First-principles data

CF2 adsorbed on bare Ag(111), coverage 0.87 per nm², intact by vdW-DF2 → minimum C-Ag distance between adsorbate C and surface Ag 2.34 Å